First-principles data

The initial uptake of tricarbonyl(trimethylenemethane)ruthenium after the inhibitor acetic acid (100 Pa; a full layer wherever it stays) on wurtzite CoO(0001) with 5.7 bridging OH per nm² (a model of cobalt's native oxide) versus amorphous SiO2 with 4.1 OH per nm² (precursor at 10 Pa) was studied in transition-state theory on rev-vdW-DF2//r2SCAN+rVV10 (no better than guessing on published processes) (remark: this method missed its lab check on sticking probabilities; first steps on ideal surfaces, not a film's selectivity; one patch of a glass that a learned potential made; the limits are for a further step that takes 1 s or no time; the reference surface relaxed to a lower form; the slab has a lower form; this approach missed its lab check on selectivity; this method nearly closes the oxide's gap; uptake on SiO2 may be too high; uptake on oxidised Co may be too high), where its lower limit of log10 of the uptake rate on oxidized Co over that on SiO2 at 150 °C equals -6.7 and its upper end of the estimated range of log10 of the oxidized Co to SiO2 uptake rate ratio at 150 °C equals -5.4.